Cs$_{3}$Ag$_{3}$Sb$_{2}$ [R$\bar{3}$m, No. 166], temperature: 600, doping: 20
functional: a constant relaxation time in r2SCAN with spin-orbit coupling
n-type Seebeck coefficient S (CRTA, n = 10²⁰ cm⁻³, T = 600 K): -196 μV K⁻¹
p-type Seebeck coefficient S (CRTA, p = 10²⁰ cm⁻³, T = 600 K): 301 μV K⁻¹

Cs$_{2}$CuSb [Cmcm, No. 63], temperature: 600, doping: 20
functional: a constant relaxation time in r2SCAN with spin-orbit coupling
n-type Seebeck coefficient S (CRTA, n = 10²⁰ cm⁻³, T = 600 K): -292 μV K⁻¹
p-type Seebeck coefficient S (CRTA, p = 10²⁰ cm⁻³, T = 600 K): 349 μV K⁻¹